Calculations on the neutral vanadium vacancy (Vac$_{V}$) in V$_4$SiC$_2$ (#63) (4c site (0, 0.42, 0.25), under V-rich conditions) with DFT-r2SCAN yield an E$_f$ of 2.53 eV.
Calculations on a neutral Cd vacancy in CdZnSi2As4 (I-4) (Cd-rich) with DFT-r2SCAN yield an E$_f$ of 2.47 eV.
With r²SCAN+rVV10, we obtain for the neutral tellurium vacancy (V$_{Te}$) in PbSn$_3$Te$_4$ (#221) (Wyck. 1b, frac. coords. 0.5 0.5 0.5, Te-rich environment) an E$_f$ of 2.12 eV.
Calculations on a neutral Sr vacancy in Sr2InTaO6 (P21/c) (Sr-rich) with DFT-r2SCAN yield an E$_f$ of 9.97 eV.
Calculations on the neutral iridium vacancy (V$_{Ir}$) in Zr$_5$Ir$_3$ (#193) (under iridium-rich conditions) with DFT-r2SCAN yield an E$_f$ of 3.52 eV.
With r²SCAN+rVV10, we obtain for the neutral sulfur vacancy (V$_{S}$) in wurtzite cadmium(II) sulfide (#186) (under sulfur-rich conditions) an E$_f$ of 2.98 eV.
Calculations on the neutral sulfur vacancy (V$_{S}$) in ErSF (#129) (under sulfur-rich conditions) with DFT-r2SCAN yield an E$_f$ of 4.04 eV.
Calculations on a neutral Ba vacancy in Ba2Si (Pnma) (site 4c at 0.02 0.25 0.17, Ba-rich) with DFT-r2SCAN yield an E$_f$ of 1.76 eV.